Pb3SnSe2Te2 in P4mm, Li substituting for Sn, 1 in 4; r2SCAN+rVV10; lattice parameter a: 4.406 angstrom; c-axis lattice parameter: 12.81 angstrom; mean distance between the dopant and its 6 nearest neighbours: 3.149 angstrom; relative change in mean atomic volume: -1.369 %
Ru-Pt-Ni-Al compound RuPt2Ni2Al5 in P4mm; v2-sregTM; density of states within about 0.4 eV of the Fermi energy: 0.388 states/eV per atom
Ti4TaGe3 in I4/mcm; DFT (PBEsol); density of states within about 0.4 eV of the Fermi energy: 0.841 states/eV per atom
A15 Nb3Al; HSE12; density of states within about 0.4 eV of the Fermi energy: 0.929 states/eV per atom
V-Pd compound VPd in Pnma, (1 1 0) facet, d_slab = 7.9 Å; DFT (PBEsol); computed energy gap: 0.00 eV
gadolinium telluride (GdTe2) in P4/nmm, (1 0 0) facet, d_slab = 4.4 Å; HISS (remark: doubtful); computed energy gap: 0.92 eV
Ca4Bi2O in I4/mmm, Sb substituting for Bi, 1 in 10; vdW-DF3-opt1; computed maximum bandgap in the neighbourhood of the Fermi energy: 0.859 eV; computed HOMO-LUMO energy gap ΔE_HL: 0.859 eV
Y-Zr-Al compound YZr3Al8 in P3m1, neutral antisite Zr on the Al sublattice (site 1 of 4), 36-atom cell, chemical potentials of the pure elements; DFT (PBEsol); defect formation energy: 1.06 eV
Mg-Y-Pt compound MgYPt2 in P4/mmm; DFT (PBEsol); lowest zone-center optical phonon frequency (negative if imaginary): 95.91 1/cm
Sc-Zr-Ni compound Sc4ZrNi5 in P4/mmm, (1 1 0) facet, d_slab = 8.8 Å; HSE06 hybrid DFT; density of states within about 0.2 eV of the Fermi energy: 0.531 states/eV per atom
magnesium titanium tantalum oxide (MgTiTa2O8) in C2, neutral O vacancy defect (next to 2 Ta and 1 Ti), 48-atom supercell; MN15; computed HOMO-LUMO energy gap ΔE_HL: 3.103 eV
Ti-W compound TiW6 in R-3m, substitutional Sc impurity at the Ti site, substituted fraction x = 1/4; r2SCAN+SOC; density of states within about 0.4 eV of the Fermi energy: 0.493 states/eV per atom
uranium arsenide (UAs2) in Pnma; DFT (PBEsol); magnetic moment per atom: 0.65 μB per atom
gold bismuth fluoride (AuBi2F12) in P-1; rVV10; bulk modulus B: 34 GPa
magnesium rhodium silicide (MgRhSi2) in Cmcm, neutral Si vacancy defect, 32-atom cell, chemical potentials of the pure elements; HSE06 hybrid DFT (remark: doubtful: it includes the strain energy of another functional's geometry); defect formation energy: 1.52 eV
calcium platinum zinc phosphide (Ca2Pt7ZnP3) in I-4m2, substitutional Au impurity at the Pt site (site 1 of 4), substituted fraction x = 1/14; DFT (PBEsol); density of states within about 0.4 eV of the Fermi energy: 0.321 states/eV per atom
Ra2TeF2 in I4/mmm; DFT (PBEsol) (remark: doubtful); electron band mass: 0.22 m0
ordered In0.5Al0.5P0.5Sb0.5 in P1, neutral Sb vacancy defect (site 2 of 4), 32-atom supercell; HSE06 hybrid DFT; computed HOMO-LUMO energy gap ΔE_HL: 0.000 eV
Bi2Se3O10 in C2/c, substitutional As impurity at the Se site (3-fold site), substituted fraction x = 1/6; TASK; cell spin magnetic moment: 0.997 Bohr magnetons; maximum site-projected spin moment: 0.280 Bohr magnetons
SiAsS in P-1, sheet, 2 layers; rev-vdW-DF2; computed lowest direct band-gap energy E_dir: 1.905 eV
ordered PbSnTe0.5Se1.5 in Cm; r2SCAN+rVV10; average volume per atom: 29.3 Å^3/atom
Ca-Pd-Cd compound CaPdCd in Pnma, (1 0 0) facet, d_slab = 10.8 Å; HSE06 hybrid DFT; computed energy gap: 0.00 eV
Ce-Ru-Al compound Ce2Ru2Al in Cmce, (1 1 0) facet, d_slab = 10.1 Å; r2SCAN meta-GGA (remark: doubtful: the cells may differ in a second way, such as a distortion that only some of them made, so their differences needn't come from the stated change); density of states within about 0.2 eV of the Fermi energy: 1.242 states/eV per atom
ScBi2S4Cl in C2/m, (010) surface, 5.9 Å film; vdW-DF-cx; electron affinity: 4.49 eV
thallium iron bromide (TlFeBr3) in Pnma, (0 1 0) facet, d_slab = 3.8 Å; r2SCAN meta-GGA; surface energy σ: 0.09 J/m²
titanium chromium nitride (Ti3CrN4) in R-3m; HSE06 hybrid DFT (remark: doubtful: it includes the strain energy of another functional's geometry); ΔE_f: -1.55 eV atom⁻¹
zirconium titanium vanadium nitride (ZrTi2VN4) in R-3m; r2SCAN meta-GGA; ΔE_f: -1.70 eV atom⁻¹
ordered Rb0.5K0.5GeH3 in Pm; LAK; ΔE_f: -0.22 eV atom⁻¹
YHf5N6 in C2/m, neutral N interstitial, 36-atom cell; optB88-vdW; density of states within about 0.4 eV of the Fermi energy: 0.235 states/eV per atom
TaWS3Se in Cm; HSE06+D3(BJ); density of states within about 0.4 eV of the Fermi energy: 0.341 states/eV per atom
barium strontium cadmium arsenide (BaSrCdAs2) in Cmc21, (1 0 0) facet, d_slab = 6.7 Å; HSE06 hybrid DFT; mean nearest-neighbor separation: 2.836 angstrom; film thickness t from the outermost nuclear positions: 5.051 angstrom; shortest nearest-neighbor distance: 2.589 angstrom
Mg7Zn2Al2 in C2/m; r2SCAN meta-GGA; average volume per atom: 19.5 Å^3/atom